## Ni2(AsO4)Cl (I41/amd)
r2SCAN+U results
net magnetization: 0.00 μB per atom

## orthorhombic ZnGeN2
HSE06 results
net magnetization: 0.00 μB per atom

## hexagonal GaRh2Ba (P6_3/mmc, no. 194)
r2SCAN+rVV10 results
net magnetization: 0.00 μB per atom

## Li2GeF6 (P42/mnm)
r2SCAN results
net magnetization: 0.00 μB per atom